First-principles data

r2SCAN+rVV10 predicts that K4Nb2OS10 [Pca2_1] has a me*[001] of 2.0 m0, an electron mass parallel to the b-axis of 4.9 m0 and an electron effective mass along the a axis of 8.9 m0.
r2SCAN+rVV10 gives C10H8Cu2N8 [P2_1/c] an electron mass parallel to the b-axis of 2.0 m0, an effective electron mass at 4° to the c direction of 2.3 m0 and an effective mass of conduction electrons along a direction inclined 4° to the reciprocal lattice vector a* of 6.8 m0.
r²SCAN predicts that BaV2SiO8 [P-3] has an electron effective mass in the ab plane of 7.2 m0 and a me*[001] of 5.3 m0.
r²SCAN predicts that Li5OsO6 [C2/m] has an effective mass of electrons at an angle of 3° to [10−1] of 1.9 m0, an effective mass of electrons at an angle of 3° to [101] of 5.1 m0 and an electron mass parallel to the b-axis of 7.7 m0.
r²SCAN gives Ca3Be2(HPO4)2(PO4)2·4H2O [P2_1/c] an electron effective mass along the a axis of 0.50 m0, an electron mass parallel to the b-axis of 0.53 m0 and a me* (⊥ ab) of 0.54 m0.
r²SCAN gives CaGa2O(BO3)2 [R32] an electron effective mass in the ab plane of 0.58 m0 and a me*[001] of 0.55 m0.
r²SCAN predicts that NaMg2InF8 [Cmmm] has an electron mass parallel to the b-axis of 0.62 m0, an electron effective mass along the a axis of 0.66 m0 and a me*[001] of 0.73 m0.
r2SCAN+U+rVV10 predicts that RbVCl3 [P6_3/mmc] has an electron effective mass in the ab plane of 5.2 m0 and a me*[001] of 8.6 m0.
r2SCAN+rVV10 predicts that AcSCl [P21/c] has a me*[001] of 1.2 m0, an electron mass parallel to the b-axis of 1.6 m0 and an electron effective mass perpendicular to the bc plane of 10 m0.
r2SCAN+rVV10 predicts that TbYNBr3 [C2/m] has an electron mass parallel to the b-axis of 0.78 m0, an electron effective mass me* at 15° from a of 1.5 m0 and an effective mass of electrons at an angle of 15° to the normal of the ab plane of 4.1 m0.
r2SCAN+rVV10 predicts that RbLaBeSe3 [Cmcm] has an electron effective mass along the a axis of 0.46 m0, an electron mass parallel to the b-axis of 1.0 m0 and a me*[001] of 1.2 m0.
r²SCAN gives Na2In2TeS6 [C2/m] an electron effective mass me* at 8° from a of 0.41 m0, an electron mass parallel to the b-axis of 0.82 m0 and an effective mass of electrons at an angle of 8° to the normal of the ab plane of 1.3 m0.